[HSE06] ZrSi4C5 (space group #82): formation energy = -0.15 eV/atom
[PET-OMAD-S (machine-learned potential)] Y2LiSi2 (space group P4/mbm): formation energy = -0.72 eV/atom
[SOGGA11] Sr2ZnBi2 (space group #36): formation energy = -0.79 eV/atom
[optB88-vdW] Li2GeSe2Te (space group Imm2) (remark: doubtful: it includes the strain energy of another functional's geometry): formation energy = -0.74 eV/atom
[PET-OMat-S (machine-learned potential)] BeZnGe2N4 (space group #82): formation energy = -0.43 eV/atom
[r2SCAN] SrPt3Sn2 (space group P6/mmm): formation energy = -0.67 eV/atom
[r2SCAN] Ca6Se4S (space group C2): formation energy = -2.09 eV/atom
[LDA] K2TiNbO6 (space group #225): formation energy = -2.76 eV/atom
[SCAN+rVV10] Ag4SiGeTe6 (space group #8) (remark: doubtful: it includes the strain energy of another functional's geometry): formation energy = -0.02 eV/atom
[r²SCAN+SOC] BePbS2 (space group #26): formation energy = -0.77 eV/atom
[LAK] Nb6TiPt (space group Pm-3): formation energy = -0.27 eV/atom
[r²SCAN+rVV10] BaSrRh2Co2As4 (space group C222): formation energy = -0.73 eV/atom
[MACE-MPA-0 (machine-learned potential)] ZrCu2SiGe (space group #63): formation energy = -0.40 eV/atom
[HSE06] Ga4PAs2Sb (space group #82): formation energy = -0.39 eV/atom
[r2SCAN] InScGaY2N5 (space group #8): formation energy = -1.11 eV/atom
[PBEsol] Ti3NbMoAl3 (space group #99): formation energy = -0.21 eV/atom